Simulation summary

According to r²SCAN, an In atom (bonded to 6 O; 3.42 Å from the defect) at interstitial H (charge -1; as a hydroxyl; nearest metals In at 2.6 Å, Ga at 2.6 Å, Ga at 3.1 Å, In at 3.3 Å and Ga at 3.4 Å) in a-InGaZnO₄ at a low density of 5.53 g/cm³ (remark: such values missed their lab check, which had only other elements; a learned potential made the glass; metals trap two of the electrons, and in HSE06 such forms are almost never as stable as charge +1) has a quadrupole coupling constant C_Q of ¹¹⁵In of 191 MHz and a quadrupolar asymmetry parameter η_Q of 0.41.
According to RPBE//r²SCAN+rVV10, the etch step (*O)2Si(OH)2 + HF(g) + NH3(g) → (*O)SiF(OH)2 + *OH + NH3(g) (HF breaking the Si-O back bond, with NH3 as the proton's relay) on α-quartz SiO2(0001) with 9.7 geminal silanols per nm² (1.44 nm² cell) (remark: not checked against measurements) has a coadsorption energy of the two molecules before reaction (negative = bound) of -0.76 eV, a reaction energy at infinite separation of both reactants and products of 0.86 eV, an overall reaction energy at the most favorable site found, separated reactants to separated products of 0.05 eV and a final-state energy before desorption, relative to the separated reactants of 0.78 eV.